{"compound": "dissociation of adsorbed RuH2(PF3)4 to adsorbed RuH2(PF3)3 and PF3 on the Ru(0001) surface with CO preadsorbed at a coverage of 5.7 nm⁻²", "system": "1.59 nm² cell", "method": "rev-vdW-DF2", "remark": "this method puts whole depositions too far uphill; it may split as it lands", "reaction energy E_rxn, non-interacting separate adsorbates [eV]": -1.72}
{"compound": "PtHg4", "space_group": "Im-3m, #229", "system": "r2SCAN structure", "method": "r2SCAN with spin–orbit coupling + Boltzmann transport with a constant mean free path", "remark": "the same calculation in r2SCAN missed its lab check", "weak-field ordinary Hall coefficient at 295 K [×10⁻¹⁰ m³/C]": 27.1}
{"compound": "the gas-phase dissociative electron attachment e⁻ + SiCl2Br2 → SiCl2Br⁻ + Br", "method": "PBE0-D3(BJ)//ωB97X-D3(BJ)", "remark": "not checked against measurements", "thermochemical reaction threshold ΔE(0 K) [eV]": 0.91}
{"compound": "hafnium zirconate (HfZrO4)", "space_group": "Cmmm, #65", "system": "point defect Sb_Hf", "method": "r2SCAN with HSE06 band edges", "remark": "such peaks were too low in GaN; this method missed its lab check on levels", "photoluminescence peak energy for radiative recombination of a valence-band hole with the defect in charge state -1 [eV]": 1.87}
{"compound": "otherwise uncovered Si(001)-2×1 surface, one P atom buried just below the reacting site", "system": "reaction H* + H* → H2(g) (recombinative desorption) at the two atoms of one dimer (Si-H and Si-H), 2.36 nm² cell", "method": "transition-state theory on HSE06-D3(BJ)//r2SCAN+rVV10", "remark": "r2SCAN+rVV10 missed its lab check on barriers; its electronic state is in doubt", "log10 k (k in s⁻¹) at 400 °C": -5.5, "log10 k (k in s⁻¹) at 600 °C": -1.1, "log10 k (k in s⁻¹) at 800 °C": 1.6, "log10 k (k in s⁻¹) at 1000 °C": 3.5}
{"compound": "HfF4 on θ-TaN(0001), clean Ta-terminated slab", "system": "coverage 1.12 per nm², intact", "method": "vdW-DF2", "remark": "the same calculation in r2SCAN+rVV10 missed its lab check; the surface is metastable, as it has a lower form; at best metastable, as a reacted form is lower in r2SCAN+rVV10", "ΔE_ads (negative means binding) [eV]": -1.55}
{"compound": "second transition state in the aqueous cleavage of the Si-H bond of Si(OSiH3)3-H (a cluster model of silicon's native oxide) by water (helped by F⁻)", "system": "3 further explicit waters, etchant at 1 mol/L, associative path; at this point: Si-H breaks and H transfer", "method": "B3LYP-D4/C-PCM", "r(Si–H_leaving) [Å]": 1.727, "imaginary-mode frequency νi (magnitude) [cm-1]": 472}
{"compound": "fluorinated rutile SnO2(110), with 4.7 terminal F and 4.7 bridging F per nm², after adsorbing 6.2 HF per nm²", "system": "removal of one surface atom as H2O(g), 1.29 nm² cell", "method": "RPBE//r2SCAN+rVV10", "remark": "not checked against measurements; a rebuilt layer, which a real surface needn't reach; an upper bound; sensitive to the slab's thickness", "E_rem, lowest value among the sites found, any ligands sourced from the surface [eV]": 1.07}
{"compound": "SiCl2F2 on Si-terminated Mo3Si(110)", "method": "r2SCAN+rVV10//rev-vdW-DF2", "remark": "the same calculation in rev-vdW-DF2 missed its lab check", "binding energy to the surface (negative if bound) [eV]": -0.39, "reaction energy of formation from gaseous HF, SiH4, HCl and H2 [eV]": -4.81}
{"compound": "a-InGaO (In:Ga = 1:1)", "system": "Ga atom (bonded to 5 O; to 4 O without the defect; 3.70 Å from the defect) at an O vacancy (charge +2; the missing O was bonded to 2 In and 1 Ga; nearest metals In at 2.1 Å, In at 2.4 Å, Ga at 2.6 Å, Ga at 3.6 Å and In at 3.7 Å)", "method": "r2SCAN meta-GGA", "remark": "such values missed their lab check; a learned potential made the glass; includes a lasting rearrangement of the glass", "⁷¹Ga quadrupole coupling C_Q (eQV_zz/h) [MHz]": 20.0, "quadrupolar asymmetry parameter ηQ": 0.49}
{"compound": "titanium(III) nitride (TiN)", "space_group": "Fm-3m, #225", "system": "(553) face, unreconstructed, vicinal to N-ended (111), lowest-energy edge termination in PBEsol at midway chemical potentials, whose least coordinated atom is N with 3 neighbours, with 0.67 fewer N atoms per period than the crystal and its terraces would have", "method": "RPBE on rescaled PBEsol geometries", "remark": "not checked against measurements; a single point with large forces left, so relaxing it would change the energy", "surface energy γ (chemical potentials midway between the pure elements' limits) [J m-2]": 2.6}
{"compound": "clean silicon (001) surface with a 2×1 reconstruction", "system": "reaction GeH2(g) → GeH2* (addition to dangling bonds; the Ge atom bridges the two sites) at neighbouring atoms of two dimers in one row (bare Si and bare Si), 2.36 nm² cell", "method": "RPBE//r2SCAN+rVV10", "remark": "r2SCAN+rVV10 missed its lab check on barriers; a barrierless path may exist; a lower path may exist; a state with two lone dangling bonds may have a lower, spin-polarized form", "barrier height referenced to the adsorbed state [eV]": 0.86, "ETS relative to separated reactants [eV]": -1.40, "reverse barrier [eV]": 0.72}